* gas-phase ligand exchange between NbCl5 and SiH2I2 to form NbCl4I and SiH2ClI: ωB97X-D3(BJ) activation entropy at 298 K and 1 bar (from separated reactants, singlet path) -179.7 J/(mol K), zero-point contribution to the activation enthalpy (from separated reactants, singlet path) 3.0 kJ/mol
* NH2/NH-terminated amorphous Si3N4 (4.3 NH2/nm², 4.3 NH/nm²), SiCl4 adsorbed, 1.16 nm² cell: transition-state theory on optB88-vdW//r²SCAN+rVV10 (remark: not checked against measurements; includes a surface proton's move; one patch of a glass that a learned potential made; the slab has a lower form) Arrhenius activation energy of molecular desorption (250 °C) 1.02 eV, log10 of the rate constant of molecular desorption in s⁻¹ (150 °C) 4.7, log10 of the rate constant of molecular desorption in s⁻¹ (250 °C) 7.1, log10 of the rate constant of molecular desorption in s⁻¹ (350 °C) 8.6, log10 of the rate constant of molecular desorption in s⁻¹ (450 °C) 9.8
* a Si dangling bond (backed by two N and one O) near the interface of Si2N2O on Si(001), 3.4 Å into the amorphous Si2N2O from interface 2, total charge 0, reaction: Si-H + HF → Si-F + H2: RPBE (remark: one path at one site in one model; not checked against measurements) reverse barrier 2.02 eV
* amorphous HfO2 with 6.7 OH per nm², reaction O-H* + Hf(NMe2)4 → O-Hf(NMe2)3* + HNMe2 (Hf(NMe2)4 = tetrakis(dimethylamido)hafnium) at a full inhibitor layer of hexamethyldisilazane (bound by SiMe3(NHSiMe3) + H* → SiC3H9* + SiC3H11N; 2.5 per nm²), 1.19 nm² cell, gas at 10 Pa: transition-state theory on optB88-vdW//r²SCAN+rVV10 (remark: not checked against measurements; a surface atom is drawn up, over an unknown barrier; one patch of a glass that a learned potential made; the top may be a constrained point on the way into the layer; with estimated vibrations) log10 of the reverse rate constant in s⁻¹ (250 °C) 4.4
* a-InZnO (In:Zn = 1:3), O atom (neighbours In at 2.02 Å (which has 4 O), Zn at 2.03 Å (4 O), Zn at 2.03 Å (4 O), Zn at 2.35 Å (4 O); 2.79 Å from the defect) at an O vacancy (charge +1; the missing O was bonded to 1 In and 3 Zn; nearest metals Zn at 1.9 Å, Zn at 1.9 Å, Zn at 2.5 Å, In at 2.6 Å and In at 3.3 Å): LAK on r²SCAN geometries (remark: a learned potential made the glass; it may ionize in a larger cell; this form is never the stable one in HSE06) net s spin on the atom (in its PAW sphere) 0.007 electrons, net p spin on the atom (in its PAW sphere) 0.041 electrons
* decomposition of adsorbed Ta(NH)Cl4 to adsorbed TaNCl4 and adsorbed H on the nitrogen-terminated (10-11) face of ε-TaN: harmonic transition-state theory on r²SCAN+rVV10//rev-vdW-DF2 (remark: the same calculation in rev-vdW-DF2 missed its lab check on barriers; the barrier may be far too high, as the path may not begin at the reactant's lowest pose) log10 of the backward rate constant in s⁻¹ (300 °C, per site at unit coverages) -2.4
* 4H-SiC, nickel atom occupying a silicon lattice site, 4H polytype, charge +1, spin 1/2, on the hexagonal site of Si, about Cs symmetry, nucleus: Si with 4 C at 1.87 to 1.89 Å, 3.13 Å from the atom with the most spin, mean of 2 alike: PBEsol on HSE06 geometries net spin on the atom (in its Voronoi cell) 0.016 electrons
* hydroxylated α-Al2O3(0001) slab carrying 15.3 bridging OH groups per square nanometer of surface, Mo atom (in C10H24MoN3; bonded to 3 N, and to O of the surface) of the adsorbed product of the step O-H* + Mo(NtBu)2(NMe2)2 → O-Mo(NtBu)2(NMe2)* + HNMe2, coverage 0.73 per nm²: PBEsol ΔSCF on r²SCAN+rVV10 geometries (remark: its lab check passed, but had no case like this; its calibration, in a metal, may not carry over; the product may have lower forms; less sure for a transition metal in a compound) core-level Mo 3d5/2 binding energy (from the vacuum level of the adsorbate-free surface, calibrated to one measured line) 234.65 eV
* bare Co(0001), surface Co atom (bonded to H and 9 Co; level with the adsorbate-free surface's top heavy atom; one of 3 alike) beside reacted HCl (split into Cl (on Co) and H (on Co)), coverage 1.19 per nm²: PBEsol ΔSCF on r²SCAN+rVV10 geometries (remark: other products may be lower; about the mean of a spin-split line) core-level Co 2p3/2 binding-energy shift (relative to the substrate's own line) -0.13 eV
* diamond-cubic Ge (Fd-3m), ruthenium at a substitutional site, net spin 0 μB at charge 0 and 1 μB at charge -1: HSE06 (remark: such values missed their lab check) emission width at 0 K (hole capture at charge -1) 0.08 eV
* aqueous-phase scission of the germanium–silicon bond in GeHF2-SiH3 (a molecular model for SiGe) by the HF2⁻ ion, 3 further explicit waters, etchant at 1 mol/L, associative path: LC-ωPBE-D3(BJ)/SMD//B3LYP-D4 (remark: this method missed its lab check; no saddle was found, so a constrained structure stands in for it) Gibbs energy of the first transition state relative to the separated reactants (Ge-F forms and H transfer, 25 °C) 33.5 kJ/mol
* Co substituting for Ni at the (110) twin boundary in MnP-type NiSi, 1.47 solute atoms per nm²: LAK + Landauer transport (remark: the same calculation in r2SCAN missed its lab check on pure metals' clean boundaries; the solute hardly binds there; the solute's site lies off the boundary plane; may not be converged) specific resistance added to the clean boundary's -0.020 fΩ m², specific resistance 1.16 fΩ m², mean electron reflection probability 41.1 %, Landauer conductance per area 0.3531 ×10¹⁵ S/m²
* La-doped wurtzite Ga0.75Sc0.25N with La on 8.33% of cation sites, stress-free, one quasi-random Ga32Sc12La4N48 cell: r²SCAN+rVV10 mean Born effective charge of N (perpendicular to c) -2.91 e, mean Born effective charge of N (along c) -3.04 e
* Br adatom on the Si-terminated (110) surface of Mo3Si: RPBE//rev-vdW-DF2 (remark: the same calculation in rev-vdW-DF2 missed its lab check) adsorption energy (negative if bound) -2.44 eV, formation energy (against HBr(g) and H2(g)) -0.85 eV
* hcp Ru (P63/mmc), interstitial B, in the lowest form on its migration path: r2SCAN (remark: the same calculation in PBEsol missed its lab check) lowest principal value of the elastic dipole (positive if it expands the crystal) 17.8 eV, middle principal value of the elastic dipole (positive if it expands the crystal) 17.8 eV, highest principal value of the elastic dipole (positive if it expands the crystal) 19.8 eV
* Mo(N(CH3)2)2 adsorbed on Si-terminated tetragonal MoSi2(112): rev-vdW-DF2 net Bader charge on the adsorbate -1.07 e, work function change on adsorption (one adsorbate per 1.24 nm²) -0.95 eV, highest harmonic wavenumber of the adsorbate 3018 cm-1